First-principles data

Compound & Space group & System & experimental value & Theory & Result \\
\hline
BaMgHgAs2 & I-4m2 & - & - & HSE06 with spin-orbit coupling & HSE06 band gap including spin–orbit coupling 0.48 eV; E$_{inv}$ (HSE06, negative for inverted bands) 0.50 eV \\
Cs$_3$S$_3$Sb & R3m, rhombohedral & - & - & r2SCAN & net spin moment 0.0 μB/atom \\
ZrHgAs2 & P-4m2 & - & - & r2SCAN & elastic shear modulus 10 GPa; elastic modulus (E) 28 GPa \\
CeMgRe2B8 & Amm2 & - & - & r2SCAN & formation energy -0.4 eV/atom \\
lanthanum nickel palladium phosphide (LaNiPdP$_2$) & I$\bar{4}$m2, tetragonal & non-spin-polarized & - & r2SCAN & formation energy -1.0 eV/atom \\
cadmium manganese oxide (CdMn$_2$O$_8$) & P$\bar{3}$m1, trigonal & - & - & r2SCAN+rVV10 & formation energy -1.2 eV/atom \\
Ba$_3$O$_{13}$P$_4$ & P1, triclinic & - & - & DD-r2SCANH with spin-orbit coupling & theoretical band-gap energy 9.1 eV \\
rubidium iron fluoride (RbFe$_2$F$_7$) & P4/mmm, tetragonal & - & - & r2SCAN+U & formation energy -2.7 eV/atom \\
TlLuF6 & R-3 & - & - & r2SCAN & ρ$_{calc}$ 6.04 g cm⁻³; E$_{hull}$ (compound itself excluded from the hull) 67 meV atom⁻¹; cohesive energy 4.59 eV/atom \\
LaCoO3 & P-1 & - & LaCoO3 (perovskite, R-3c): band gap 0.8 eV (approximate value) & r2SCAN+U & theoretical direct band gap 1.50 eV \\
YbSbO4 & P2/c, no. 13 & - & - & r2SCAN & formation energy -2.4 eV/atom \\
BaGeO$_6$Te & P312, trigonal & - & - & r2SCANh & net spin moment 0.0 μB/atom \\